Simulation summary

isolated (10-11)-oriented La2O3 film with 6 cation layers, taken from the hexagonal P-3m1 structure, 3.9 × 3.9 × 6.1 Å cell setting, 2×1 lateral supercell, uptake of 3 HF per 55 Å² of each surface / r2SCAN+rVV10 (remark: not checked against measurements) / mean d(M–O_4c) at the surface 2.40 Å / average net atomic charge (Bader) of surface oxygen with 4 cation neighbors -1.35 e / average M–OH bond length for surface OH coordinated to 2 cations 2.66 Å / average Bader charge per surface OH group with 2 cation neighbors -0.76 e / average M–OH bond length for surface OH coordinated to 3 cations 2.56 Å / average Bader charge per surface OH group with 3 cation neighbors -0.75 e